DFT results

Q: What does r²SCAN on HSE06 geometries give for the point defect Be_Al in α-Al₂O₃ (charge 0, spin 1/2, about C1 symmetry, nucleus: O with 3 Al at 1.79 to 1.86 Å, 2.7 Å from the atom with the most spin) (remark: in a test radical the isotropic part was over 25% off the all-electron value)?
A: The ¹⁷O A_iso is -4.97 MHz and the uniaxial hyperfine constant b of the oxygen-17 nucleus (A∥ = a + 2b) is -5.98 MHz.

Q: What does PBEsol on HSE06 geometries give for Y on Zr's site next to a vacancy of O in HfZrO4 [Pc] (polar orthorhombic phase, Hf and Zr in alternate (001) planes, charge 0, spin 1/2, on the O site with 1 Hf and 2 Zr at a mean 2.11 Å, about C1 symmetry, nucleus: O with 2 Zr at 2.06 to 2.28 Å and 2 Hf at 2.13 to 2.25 Å, 5.48 Å from the atom with the most spin)?
A: The ¹⁷O A_iso is -9.61 MHz, the uniaxial hyperfine constant b of the oxygen-17 nucleus (A∥ = a + 2b) is -1.71 MHz, the eQV_zz/h at the ¹⁷O nucleus is -1.06 MHz and the ∫(ρ↑ − ρ↓) dV over the atom's Voronoi cell is 0.011 electrons.

Q: What does HSE06 give for the Al_Hf-Cuᵢ associate in baddeleyite-type HfO₂ (charge +1, spin 1/2, about C1 symmetry, nucleus: O with 1 Cu at 1.90 Å, 1 Al at 2.13 Å and 2 Hf at 2.18 to 2.25 Å, 1.9 Å from the atom with the most spin)?
A: The ¹⁷O A_iso is -32.1 MHz, the uniaxial hyperfine constant b of the oxygen-17 nucleus (A∥ = a + 2b) is -17.1 MHz, the eQV_zz/h at the ¹⁷O nucleus is -3.19 MHz, the η is 0.73, the ∫(ρ↑ − ρ↓) dV over the atom's Voronoi cell is 0.094 electrons and the s-orbital spin population in the atom's PAW sphere is 0.004 electrons.

Q: What does r²SCAN on HSE06 geometries give for the point defect Tc_Zr in monoclinic ZrO₂ (charge 0, spin 3/2, about C1 symmetry, nucleus: O with 1 Tc at 1.97 Å and 2 Zr at 2.09 to 2.11 Å, 1.97 Å from the atom with the most spin) (remark: in a test radical the isotropic part was over 25% off the all-electron value)?
A: The ¹⁷O A_iso is -3.63 MHz and the uniaxial hyperfine constant b of the oxygen-17 nucleus (A∥ = a + 2b) is 2.65 MHz.